Calculated properties

compound	space group	theory	remark	density of states within about 0.4 eV of the Fermi level [states/eV per atom]	spin polarisation near the Fermi level [%]	largest spin moment on one atom [μB]
tetragonal Ni₆PtFe₇	P4/mmm, No. 123	HSE06	doubtful: it relaxed to a cell whose proportions differ from the given one's by over 8%	0.344	-35.14	3.455